Computed values

## CaGe2O5 (P-1), Rh substituting for Ge (site 1 of 3), 1 in 8
r2SCAN+D3(BJ)-ATM results
substitution energy: 3.32 eV

## AlTlCu2Se4 (I-4), Sn_Al defect, 1 in 4
r2SCAN results
substitution energy: 1.95 eV

## W2Ba3O9 (R-3c), Ga_W defect, 1 in 4
r2SCAN+rVV10 results
substitution energy: 8.50 eV

## NbTa4C4 (I4/m), S_C defect, 1 in 16
HSE06 results
remark: doubtful: it includes the strain energy of another functional's geometry
substitution energy: 1.79 eV